## boron nitride [Fmm2, #42], under +6.75% shear between [001] and [100]
GFN1-xTB (tight binding) results
strain energy: 39.45 meV per atom
shear stress: 20.16 GPa

## Sr4Ti3O10 [I4/mmm], +1.6% biaxial strain in the (110) plane, other dimensions held
DFT-r2SCAN results
strain energy: 7.530 meV per atom
average in-plane normal stress (+ tensile, − compressive): 5.716 GPa

## Ge2N2O [Cmc2_1, #36], +2% [010] uniaxial strain
BLYP results
strain energy: 2.293 meV per atom
uniaxial stress (tension positive): 2.402 GPa

## zinc-blende Si0.5Ge0.5, +3.6% [001] uniaxial strain
PET-OMAD-S (machine-learned potential) results
strain energy: 7.984 meV per atom
uniaxial stress (tension positive): 3.458 GPa

## Ti3Si4C7 [R3m], +1% biaxial strain in the (10-10) plane
DFT-r2SCAN results
strain energy: 3.092 meV per atom
average in-plane normal stress (+ tensile, − compressive): 4.255 GPa

## SnSi2 [P3m1, #156], biaxially strained by +2.4% in the (0001) plane
DFT-PBEsol results
strain energy: 11.94 meV per atom
average in-plane normal stress (+ tensile, − compressive): 3.275 GPa

## NaTbO2 [I41/amd], -1% biaxial strain in the (001) plane
PET-OMat-S (machine-learned potential) results
strain energy: 1.951 meV per atom
average in-plane normal stress (+ tensile, − compressive): -2.224 GPa

## GaInCu2S4 [I-4, #82], under +3.6% shear between [001] and [110]
WC results
strain energy: 3.303 meV per atom
shear stress: 1.481 GPa